Task: estimate the DFT (r2SCAN) result for a stack of monoclinic HfO2(010) between TiN(001) electrodes (remark: one small model of the interface).
Answer: excess Bader electrons on the electrode per unit interface area -1.00 per nm²

Q: What does hybrid DFT (HSE06) give for a MIM capacitor stack with an amorphous Al₂O₃ dielectric and TaN(001) electrodes (remark: one small model of the interface)?
A: The excess Bader electrons on the electrode per unit interface area is -0.47 per nm².